Computed values

DFT (r2SCAN) predicts that tetragonal Ba6MgHg intermetallic (#139) has a c33 of 16.98 GPa, a c44 of 7.78 GPa, a Poisson's ratio (Hill) of 0.227, a speed of sound (longitudinal, polycrystalline) of 2.291 km s⁻¹, a transverse sound velocity vt of the polycrystalline aggregate of 1.361 km s⁻¹ and a ΘD (elastic) of 119.8 K.

DFT-PBEsol gives tetragonal Mo3Al4 intermetallic (#139) a c33 of 243.5 GPa, a c44 of 116.7 GPa and a Poisson's ratio (Hill) of 0.307.

DFT-PBEsol gives tetragonal NaRbPo (#129) a c33 of 23.81 GPa, a c44 of 6.69 GPa, a median energy of optical excitations of 4.037 eV, a Poisson's ratio (Hill) of 0.286, a speed of sound (longitudinal, polycrystalline) of 2.400 km s⁻¹ and a transverse sound velocity vt of the polycrystalline aggregate of 1.314 km s⁻¹.

DFT (LDA) gives trigonal chromium gallium selenide Cr2Ga2Se5 (#164) a c33 of 66.12 GPa, a c44 of 14.99 GPa, a highest spin moment of any atom of 3.240 Bohr magnetons, a MCA energy (positive for easy-axis anisotropy) of 0.030 meV per atom, a volumetric magnetocrystalline anisotropy Kmc (positive for easy axis, negative for easy plane) of 0.234 MJ/m³ and an orbital moment of the most magnetic element of 0.002 Bohr magnetons.

DFT-PBEsol gives hexagonal Zr6SiSb2 (#189) a c33 of 192.1 GPa, a c44 of 73.72 GPa, a Poisson's ratio (Hill) of 0.280, a speed of sound (longitudinal, polycrystalline) of 5.454 km s⁻¹, a transverse sound velocity vt of the polycrystalline aggregate of 3.016 km s⁻¹ and a ΘD (elastic) of 362.2 K.

BLYP gives NaSrSbCl6 (P312) a c33 of 24.40 GPa, a c44 of 8.01 GPa, a Poisson's ratio (Hill) of 0.351, a speed of sound (longitudinal, polycrystalline) of 3.451 km s⁻¹, a transverse sound velocity vt of the polycrystalline aggregate of 1.656 km s⁻¹ and a ΘD (elastic) of 176.9 K.

DFT-PBEsol predicts that CsHBr2 (I4/mcm) has a c33 of 15.15 GPa, a c44 of 4.84 GPa, a Poisson's ratio (Hill) of 0.307, a speed of sound (longitudinal, polycrystalline) of 2.206 km s⁻¹, a transverse sound velocity vt of the polycrystalline aggregate of 1.164 km s⁻¹ and a ΘD (elastic) of 120.1 K.

DFT (r2SCAN) predicts that tetragonal magnesium lithium tin sulfide MgLi2SnS4 (#121) has a c33 of 50.51 GPa, a c44 of 23.68 GPa, a Poisson's ratio (Hill) of 0.311, a speed of sound (longitudinal, polycrystalline) of 4.952 km s⁻¹, a transverse sound velocity vt of the polycrystalline aggregate of 2.594 km s⁻¹ and a ΘD (elastic) of 307.6 K.

DFT (r2SCAN) predicts that tetragonal TaRhAl5 intermetallic (#123) (in the unit cell of ZrRhAl5) has a c33 of 201.8 GPa, a c44 of 66.12 GPa, a Poisson's ratio (Hill) of 0.270, a speed of sound (longitudinal, polycrystalline) of 5.765 km s⁻¹, a transverse sound velocity vt of the polycrystalline aggregate of 3.237 km s⁻¹ and a ΘD (elastic) of 418.7 K.

DFT-PBEsol predicts that CsGaCdCl6 (P312) has a c33 of 21.20 GPa, a c44 of 6.65 GPa, a Poisson's ratio (Hill) of 0.340, a speed of sound (longitudinal, polycrystalline) of 2.958 km s⁻¹, a transverse sound velocity vt of the polycrystalline aggregate of 1.456 km s⁻¹ and a ΘD (elastic) of 154.6 K.

DFT-PBEsol predicts that tetragonal MgSc3Pt2 intermetallic (#123) has a c33 of 98.24 GPa, a c44 of 53.04 GPa, a Poisson's ratio (Hill) of 0.293, a speed of sound (longitudinal, polycrystalline) of 4.293 km s⁻¹, a transverse sound velocity vt of the polycrystalline aggregate of 2.323 km s⁻¹ and a ΘD (elastic) of 290.4 K.

hybrid DFT (HSE06) gives trigonal strontium manganese tungsten oxide SrMnWO6 (#149) a c33 of 122.9 GPa, a c44 of 39.22 GPa, a highest spin moment of any atom of 2.755 Bohr magnetons, a Poisson's ratio (Hill) of 0.299, a speed of sound (longitudinal, polycrystalline) of 5.503 km s⁻¹ and a transverse sound velocity vt of the polycrystalline aggregate of 2.947 km s⁻¹.

DFT (r2SCAN) gives tetragonal barium tantalum platinum silicide Ba2TaPt4Si3 (#115) a c33 of 149.4 GPa, a c44 of 57.05 GPa, a Poisson's ratio (Hill) of 0.336, a speed of sound (longitudinal, polycrystalline) of 3.986 km s⁻¹, a transverse sound velocity vt of the polycrystalline aggregate of 1.981 km s⁻¹ and a ΘD (elastic) of 243.3 K.

DFT-PBEsol predicts that rhombohedral GaLaB2O6 (#148) has a c33 of 173.5 GPa, a c44 of 47.26 GPa, a Poisson's ratio (Hill) of 0.348, a speed of sound (longitudinal, polycrystalline) of 6.756 km s⁻¹, a transverse sound velocity vt of the polycrystalline aggregate of 3.260 km s⁻¹ and a ΘD (elastic) of 491.6 K.

DFT-PBEsol gives tetragonal vanadium nickel silicide V5NiSi2 (#115) a c33 of 421.6 GPa, a c44 of 81.40 GPa, a Poisson's ratio (Hill) of 0.319, a speed of sound (longitudinal, polycrystalline) of 7.216 km s⁻¹, a transverse sound velocity vt of the polycrystalline aggregate of 3.719 km s⁻¹ and a ΘD (elastic) of 538.3 K.

optB88-vdW predicts that trigonal YHBrI (#164) has a c33 of 41.78 GPa, a c44 of 10.14 GPa and a Poisson's ratio (Hill) of 0.250.

DFT-PBEsol gives tetragonal RuCo3Al4 intermetallic (#123) a c33 of 346.6 GPa, a c44 of 141.6 GPa, a Poisson's ratio (Hill) of 0.239, a speed of sound (longitudinal, polycrystalline) of 7.341 km s⁻¹, a transverse sound velocity vt of the polycrystalline aggregate of 4.301 km s⁻¹ and a ΘD (elastic) of 624.0 K.

DFT (r2SCAN) predicts that tetragonal W3Mo3Ni2 intermetallic (#99) has a c33 of 313.9 GPa, a c44 of 148.0 GPa and a Poisson's ratio (Hill) of 0.368.

DFT (r2SCAN) predicts that tetragonal tin silicide SnSi4 (#141) (in the unit cell of GeSi4) has a c33 of 173.3 GPa, a c44 of 66.07 GPa, a Poisson's ratio (Hill) of 0.304, a speed of sound (longitudinal, polycrystalline) of 7.246 km s⁻¹, a transverse sound velocity vt of the polycrystalline aggregate of 3.846 km s⁻¹ and a ΘD (elastic) of 466.7 K.

DFT-PBEsol gives tetragonal Ir5Au intermetallic (#123) a c33 of 456.1 GPa, a c44 of 154.1 GPa, a Poisson's ratio (Hill) of 0.294, a speed of sound (longitudinal, polycrystalline) of 4.947 km s⁻¹, a transverse sound velocity vt of the polycrystalline aggregate of 2.671 km s⁻¹ and a ΘD (elastic) of 363.4 K.

HSE06+D3(BJ) gives rhombohedral COSe (#160) (in the unit cell of COS) a c33 of 50.56 GPa, a c44 of 3.25 GPa and a Poisson's ratio (Hill) of 0.273.

hybrid DFT (HSE06) gives NiWAs2 (P63/mmc) a c33 of 283.4 GPa, a c44 of 133.7 GPa, a Poisson's ratio (Hill) of 0.280, a speed of sound (longitudinal, polycrystalline) of 5.276 km s⁻¹, a transverse sound velocity vt of the polycrystalline aggregate of 2.915 km s⁻¹ and a ΘD (elastic) of 392.4 K.

DFT-PBEsol gives trigonal Cd3HfRh8 intermetallic (#156) a c33 of 327.3 GPa, a c44 of 29.75 GPa, a Poisson's ratio (Hill) of 0.368, a speed of sound (longitudinal, polycrystalline) of 4.867 km s⁻¹, a transverse sound velocity vt of the polycrystalline aggregate of 2.221 km s⁻¹ and a ΘD (elastic) of 297.2 K.

DFT (r2SCAN) predicts that hexagonal CaAu2 intermetallic (#191) has a c33 of 62.81 GPa, a c44 of 19.86 GPa, a Poisson's ratio (Hill) of 0.388, a speed of sound (longitudinal, polycrystalline) of 2.902 km s⁻¹, a transverse sound velocity vt of the polycrystalline aggregate of 1.241 km s⁻¹ and a ΘD (elastic) of 147.7 K.

WC predicts that trigonal Mg2Y3Al intermetallic (#164) has a c33 of 120.3 GPa, a c44 of 26.33 GPa, a Poisson's ratio (Hill) of 0.260, a speed of sound (longitudinal, polycrystalline) of 4.915 km s⁻¹, a transverse sound velocity vt of the polycrystalline aggregate of 2.798 km s⁻¹ and a ΘD (elastic) of 316.1 K.

r²SCAN+rVV10 predicts that trigonal Sb2SSe2 (#164) has a c33 of 40.98 GPa, a c44 of 9.80 GPa and a Poisson's ratio (Hill) of 0.286.

DFT (r2SCAN) predicts that tetragonal Ba4SbAsBr2 (#119) (in the unit cell of Sr4SbAsBr2) has a c33 of 76.57 GPa, a c44 of 7.20 GPa and a Poisson's ratio (Hill) of 0.330.

rev-vdW-DF2 gives trigonal zirconium hafnium tin sulfide ZrHfSnS6 (#156) a c33 of 36.02 GPa, a c44 of 10.25 GPa, a Poisson's ratio (Hill) of 0.226 and a hole conductivity effective mass (directional harmonic mean) of 0.759 mₑ.

DFT-PBEsol gives trigonal cesium zinc iridium chloride CsZnIrCl6 (#149) a c33 of 27.24 GPa, a c44 of 6.77 GPa, a Poisson's ratio (Hill) of 0.315, a speed of sound (longitudinal, polycrystalline) of 2.954 km s⁻¹, a transverse sound velocity vt of the polycrystalline aggregate of 1.537 km s⁻¹ and a ΘD (elastic) of 166.7 K.

DFT-PBEsol predicts that Ta3W2CN4 (P3m1) (on the lattice of Ta3Zr2CN4) has a c33 of 683.5 GPa, a c44 of 161.6 GPa, a Poisson's ratio (Hill) of 0.210, a speed of sound (longitudinal, polycrystalline) of 6.019 km s⁻¹, a transverse sound velocity vt of the polycrystalline aggregate of 3.647 km s⁻¹ and a ΘD (elastic) of 534.9 K.

GAM predicts that K5PdAgO2 (P4/mmm) has a c33 of 52.83 GPa, a c44 of 7.70 GPa, a Poisson's ratio (Hill) of 0.260, a speed of sound (longitudinal, polycrystalline) of 3.610 km s⁻¹, a transverse sound velocity vt of the polycrystalline aggregate of 2.055 km s⁻¹ and a ΘD (elastic) of 216.1 K.

DFT-PBEsol gives tetragonal VRh8 intermetallic (#139) a c33 of 442.6 GPa, a c44 of 210.3 GPa, a Poisson's ratio (Hill) of 0.258, a speed of sound (longitudinal, polycrystalline) of 6.519 km s⁻¹, a transverse sound velocity vt of the polycrystalline aggregate of 3.722 km s⁻¹ and a ΘD (elastic) of 518.5 K.